DFT results

L12 Pt3Y; LDA; D(E) averaged from about 0.2 eV below to about 0.2 eV above E_F 0.658 states/eV per atom; avg. Fermi velocity v_F 4.268 10⁵ m/s
alpha-Sn (space group Fd-3m); r²SCAN (remark: doubtful); D(E) averaged from about 0.2 eV below to about 0.2 eV above E_F 0.030 states/eV per atom
cubic AlRu2W (space group Fm-3m, #225); WC (remark: doubtful: the average over energy may be far from the value at the Fermi level itself, and can even change the other way); D(E) averaged from about 0.2 eV below to about 0.2 eV above E_F 1.153 states/eV per atom
rock salt hafnium nitride (space group Fm-3m, #225); PBE+SOC; D(E) averaged from about 0.2 eV below to about 0.2 eV above E_F 0.298 states/eV per atom; avg. Fermi velocity v_F 10.79 10⁵ m/s
trigonal TaTiC (space group P3m1, #156); LDA; D(E) averaged from about 0.2 eV below to about 0.2 eV above E_F 0.992 states/eV per atom; avg. Fermi velocity v_F 2.641 10⁵ m/s
trigonal CuRu2 (space group P-3m1, #164); PBE; D(E) averaged from about 0.2 eV below to about 0.2 eV above E_F 1.159 states/eV per atom; avg. Fermi velocity v_F 3.886 10⁵ m/s
B2 ScRu (space group Pm-3m); PBE; D(E) averaged from about 0.2 eV below to about 0.2 eV above E_F 0.943 states/eV per atom; avg. Fermi velocity v_F 5.129 10⁵ m/s
cubic In2AgNi (space group Fm-3m, #225); PBE; D(E) averaged from about 0.2 eV below to about 0.2 eV above E_F 0.273 states/eV per atom; avg. Fermi velocity v_F 10.10 10⁵ m/s
tetragonal Ni2HfSi2 (space group I4/mmm, #139); PBEsol; D(E) averaged from about 0.2 eV below to about 0.2 eV above E_F 0.521 states/eV per atom; VRH shear modulus G 82.92 GPa; E_Hill 217.3 GPa; elastic stiffness constant C11 269.6 GPa; elastic stiffness constant C12 129.5 GPa; elastic stiffness constant C13 158.3 GPa
hexagonal AlCu2Ag (space group P-6m2, #187); PBE; D(E) averaged from about 0.2 eV below to about 0.2 eV above E_F 0.360 states/eV per atom; avg. Fermi velocity v_F 9.307 10⁵ m/s
cubic zirconium carbide, +3% [110] uniaxial strain, lateral dimensions fixed; PBE; D(E) averaged from about 0.2 eV below to about 0.2 eV above E_F 0.154 states/eV per atom; avg. Fermi velocity v_F 5.403 10⁵ m/s; direction-averaged Drude plasma frequency 3.184 eV; direction-averaged resistivity scaling figure of merit (ρ_0λ) 31.13 10⁻¹⁶ Ω m²; energy difference ΔE with respect to the unstrained lattice 15.13 meV/atom; tension-positive uniaxial stress 11.89 GPa
ZrVGe2 (space group P4/mmm); LDA; D(E) averaged from about 0.2 eV below to about 0.2 eV above E_F 0.828 states/eV per atom; avg. Fermi velocity v_F 2.607 10⁵ m/s; largest local spin magnetic moment μ_spin 0.000 Bohr magnetons
B2 rhodium aluminide (space group Pm-3m, #221); r²SCAN; D(E) averaged from about 0.2 eV below to about 0.2 eV above E_F 0.241 states/eV per atom; avg. Fermi velocity v_F 6.108 10⁵ m/s; direction-averaged Drude plasma frequency 4.974 eV; direction-averaged resistivity scaling figure of merit (ρ_0λ) 17.42 10⁻¹⁶ Ω m²
germanium-I, biaxially strained by +1.5% in the (001) plane; LAK (remark: doubtful); D(E) averaged from about 0.2 eV below to about 0.2 eV above E_F 0.003 states/eV per atom
trigonal V2C (divanadium carbide) (space group P-3m1, #164); PBE; D(E) averaged from about 0.2 eV below to about 0.2 eV above E_F 0.510 states/eV per atom
WC-type molybdenum monocarbide; LDA; D(E) averaged from about 0.2 eV below to about 0.2 eV above E_F 0.212 states/eV per atom; avg. Fermi velocity v_F 5.649 10⁵ m/s